First-principles data

compound & space group & case & method & remark & result \\
\hline
rhombohedral Y$_6$SbO$_{12}$ (14-50) surface & R-3 & 2 O termination above Y$_6$SbO$_8$ & r2SCAN meta-GGA & - & displacement of surface oxygen atoms away from the middle of the slab -0.11 Å \\
pyrite-type PdSb$_2$ (100) surface & - & Sb termination above Pd & r2SCAN meta-GGA & - & displacement of surface antimony atoms away from the middle of the slab -0.26 Å \\
triclinic Ag$_2$VO$_6$As & P-1 & interchange of one As atom and one V atom, charge: 0 & r2SCAN meta-GGA & - & site-exchange energy for two neighboring atoms 0.97 eV \\
triclinic TlBr$_3$Cl & P1 & - & r2SCAN+rVV10 & - & energy above the convex hull 75 meV per atom; E$_{coh}$ per atom 2.11 eV atom⁻¹; ρ$_{calc}$ 4.65 g/cm3; formation energy E$_f$ calculated with spin–orbit coupling (SOC) -0.473 eV atom⁻¹ \\
rhombohedral TiSc$_2$CaO$_6$ & R3 & fluorine replacing oxygen, site 9b at 0.08 0.71 0.28 & r2SCAN with HSE06 band edges & further charges may be stable & (+/0) thermodynamic transition level above the valence band edge 4.08 eV; (+/0) thermodynamic transition level below the conduction band edge 1.13 eV \\
Si & - & complex of substitutional carbon and substitutional germanium & HSE06 hybrid DFT & - & binding energy of the complex (> 0 is attractive) for (C$_\text{Si}$–Ge$_\text{Si}$)$^{×}$ formed from C$_\text{Si}^{×}$ + Ge$_\text{Si}^{×}$ -0.09 eV \\
rhombohedral InHf$_6$N (10-11) surface & R-3 & a half-occupied layer of In termination above Hf & r2SCAN meta-GGA & - & isotropic surface stress f (tensile positive) 1.5 N/m \\
Mn$_2$Er$_2$O$_7$ pyrochlore (211) surface & - & a half-occupied layer of ErMn termination above 2 O & r2SCAN+U & - & displacement of surface erbium atoms away from the middle of the slab -0.36 Å; displacement of surface manganese atoms away from the middle of the slab -0.71 Å \\
AlAs & - & complex of silicon replacing aluminum and silicon replacing aluminum & HSE06 hybrid DFT & - & (2+/0) thermodynamic transition level above the valence band edge 1.69 eV; (2+/0) thermodynamic transition level below the conduction band edge 0.40 eV \\
Gd6MoO12 & R-3 & (11-20) surface, ending in Gd over O & r2SCAN meta-GGA & - & isotropic surface stress f (tensile positive) 0.8 N/m \\
InTaP2O12S & Cc, #9 & In_Ta & r2SCAN with HSE06 band edges & further charges may be stable & unpaired-electron count n$_{unp}$ at a net charge of 0 2; unpaired-electron count n$_{unp}$ at a net charge of -1 1; unpaired-electron count n$_{unp}$ at a net charge of -2 0.00 \\
AuBe12 & I4/mmm & (110) surface, ending in half a plane of Be over 2 Be and 2 Be & r2SCAN meta-GGA & - & isotropic surface stress f (tensile positive) 2.6 N/m \\
cubic Pd$_2$Mo$_3$N & P4$_1$32 & dilute Ba impurity & r2SCAN meta-GGA & it replaces Mo; with a chemical potential of -0.08 eV for the replaced atom & solution energy relative to the elemental solute 4.29 eV \\
Y2AgSe & Cmcm & (010) surface, ending in Se over Y & r2SCAN meta-GGA & - & displacement of surface selenium atoms away from the middle of the slab 0.14 Å \\
tetragonal TbSF & P4/nmm & fluorine vacancy, in the growth that favours it most & r2SCAN with HSE06 band edges & - & defect formation energy ΔH$_D$,q (q = +1, E$_F$ = E$_V$) -1.38 eV; defect formation energy ΔH$_D$,q (q = 0, E$_F$ = E$_V$) 0.78 eV \\
MnNi2Al3 & P4/mmm & (100) surface, ending in half a plane of MnNi2 over 3 Al & r2SCAN meta-GGA & - & displacement of surface manganese atoms away from the middle of the slab -0.04 Å; displacement of surface nickel atoms away from the middle of the slab -0.19 Å \\